DFT results

Q: What does DFT (PBE) give for Hf2Zr4Ni3Pt3Ge6 (P-4m2) (+1.5% shear strain between [100] and [001]) (remark: doubtful: it includes the strain energy of another functional's geometry)?
A: The energy relative to the unstrained cell is 1.090 meV/atom.